Calculated properties

When a B_Sb center in gallium antimonide GaSb (charge -2) is calculated with r²SCAN, the d(B–Ga) for the 4 closest Ga atoms is 2.12 Å and the force constant k of the B–Ga stretch (4 nearest Ga atoms) is 6.5 eV/Å².